{"formula": "ordered Ge₀.₅Si₀.₅O₂", "sg": "Cmmm, no. 65", "case": "+1.2% axial strain in the [001] direction", "xc": "DFT (LDA)", "calculated electronic band gap [eV]": 2.7}
{"formula": "Tl6SiGeF14", "sg": "Cmmm", "xc": "LAK", "calculated electronic band gap [eV]": 4.0}
{"formula": "orthorhombic GeN₂Zn", "xc": "DFT (r2SCAN)", "calculated electronic band gap [eV]": 2.0, "observed": "band gap 3.2 eV"}
{"formula": "chromium vanadium sulfide CrVS₄", "sg": "Imma, no. 74", "case": "2 GPa", "xc": "hybrid DFT (HSE06)", "calculated electronic band gap [eV]": 0.0}